DFT results

1. RbLiTa₂O₆ (No. 25): WC calculated E_gap 2.1 eV
2. Zr₄CN (No. 119), at the lattice parameters of Ti₄CN: HISS calculated E_gap 0.0 eV
3. Ba₄N₂BrI (No. 166): hybrid DFT (HSE06) calculated E_gap 2.0 eV
4. HfMoTiN₃ (No. 164): DFT (PBEsol) calculated E_gap 0.0 eV
5. HgZn2TeSe2 (Imm2): hybrid DFT (HSE06) calculated E_gap 0.9 eV
6. NbMoSiGe (No. 25): hybrid DFT (HSE06) calculated E_gap 0.0 eV
7. CdZn5S4Te2 (P3m1): HSE12s calculated E_gap 0.5 eV
8. In₂B₃As₄Sb (No. 8): hybrid DFT (HSE06) calculated E_gap 0.4 eV
9. Mg2Cd3S3Te2 (R3m), +0.8% uniaxial strain along [11-20]: hybrid DFT (HSE06) calculated E_gap 1.0 eV
10. BN (No. 216), uniaxial [001] strain of +2%, laterally clamped: ωB97X calculated E_gap 11.0 eV; vs measured: unstrained BN (zincblende, F-43m): band gap = 6.4 eV (300 K)
11. ZrS₂ (No. 186), uniaxial strain ε = +1.2% along [0001]: DD-r²SCANH (remark: doubtful: the step to a band edge, which was taken from another method's bands, may not hold here) calculated E_gap 2.0 eV; vs measured: ZrS2 (P-3m1): band gap = 1.68 eV (n-type)
12. PtAg₂Au (No. 123): hybrid DFT (HSE06) calculated E_gap 0.0 eV